Simulation summary

r²SCAN+SOC predicts that Ag2In2Sn in No. 127 (remark: doubtful) has a density of states within about 0.2 eV of the Fermi energy of 0.437 states/eV per atom.